{"formula": "B2 Ca2 O7 Si1", "sg": "P-421m, tetragonal", "xc": "r2SCAN", "remark": "signs depend on the cell's orientation", "second-order nonlinear coefficient d14 [pm/V]": 0.22}
{"formula": "NbFeSb half-Heusler", "xc": "r2SCAN", "wavenumber ν̃ of the most intense IR line [cm-1]": 266, "integrated IR intensity (strongest peak) [km/mol]": 3772, "total IR intensity [km/mol]": 3978, "highest polar LO phonon frequency [cm-1]": 358}